Calculated properties

* B diffusion toward the bulk at the Si-terminated NbSi2(10-12) surface, 1.0 × 10¹⁴ B atoms/cm², from the preferred adsorption site to the preferred site up to 2.15 Å below the surface: rev-vdW-DF2 (remark: not checked against measurements; the highest saddle may be that of a move along the surface) change in the energy barrier on including zero-point energy -0.04 eV, pre-exponential factor at 300 °C 8.7e+12 s⁻¹